Compound	Symmetry	System	Theory	Remark	Result	measured
ZnO	R-3m	on the lattice of NiO	PBE	-	calculated E_g 1.5 eV	unstrained ZnO (P63mc): band gap = 3.4 eV (0 K)
YScTi2O7	No. 5	+2% [100] uniaxial strain	PBEsol	doubtful	CBM effective mass 3.59 mₑ	-
1T-tantalum diselenide	No. 164	(0001) biaxial strain, ε = -1%	PBE+D3(BJ)	-	length of lattice vector a 3.406 Å; length of lattice vector c 6.182 Å; ρ 9.062 g/cc; mean nearest-neighbor separation 2.590 Å; d_min(Ta–first shell) 2.590 Å; d_max from Ta to its first coordination shell 2.590 Å	unstrained TaSe2 (1T, P-3m1): a = 3.477, c = 6.272 Å, density = 8.569 g/cm³
ordered Ge0.25Si0.75O2	No. 65	(010) biaxial strain, ε = +1.5%	PBEsol+D3(BJ)	-	calculated min. direct gap 3.204 eV	-
boron nitride	No. 187	-	GFN1-xTB (tight binding)	-	elastic modulus C44 0.40 GPa	-
ordered PdGe0.25Si0.75	No. 146	-	PET-OMat-S (machine-learned potential)	without LO-TO splitting	highest phonon wavenumber at q = 0 (without LO–TO splitting) 256 1/cm	-
Sc2TiSiO7	No. 8	[100] axis strained by +1%, remaining dimensions unchanged	optB88-vdW	doubtful	hole conductivity effective mass (directional harmonic mean) 5.046 mₑ	-
Mg2Cu3O5	R3m	-	PBEsol	-	ΔH_f -1.3 eV per atom	-